Compound & Space group & Theory & m$_{h}$* (harmonic average over directions) [mₑ] \\
\hline
rhombohedral Sr$_{3}$Sc$_{4}$O$_{9}$ & R-3, no. 148 & EV93 & 1.234 \\